Simulation summary

formula & space group & system & theory & computed bandgap [eV] \\
\hline
AgAu3O2 (silver gold oxide) & R-3m & (0001) plane strained biaxially by +1.5% & DFT (PBEsol) & 0.81 \\
AlGaPAs & Cm & - & PBEsol+D3(BJ) & 1.30 \\